Calculated properties

formula & case & functional & length of the shortest gallium–arsenic bond [Å] & largest bonded Ga–As distance [Å] & surface–adsorbate Ga–Cl bond length [Å] & surface–adsorbate Ga–Hf bond length [Å] \\
\hline
clean GaAs(110) & surface Ga atom (bonded to 3 As, and to Cl and Hf of the adsorbate; 0.6 Å below the adsorbate-free surface's top heavy atom) beside intact adsorbed HfCl4, surface coverage 0.74 nm⁻² & r2SCAN+rVV10 & 2.37 & 2.44 & 2.46 & 3.21 \\